crystal & symmetry & system & functional & result \\
\hline
NbW2B & Cmcm & (151) surface & DFT (r2SCAN) & work function 3.99 eV \\
Ca$_3$CuGa$_2$P$_3$S & R3m, rhombohedral & - & DFT (r2SCAN) & volume 20.7 Å³/atom \\
Al$_3$GeNi$_4$ & Im-3m, cubic & (2 1 1)-oriented surface, non-spin-polarized & DFT (LDA) & surface energy 1.82 J/m2 \\
Mo$_3$O$_8$ & P2$_1$/m, monoclinic & - & r2SCAN+U & density 4.50 g/cm³; energy above competing phases 38 meV/atom \\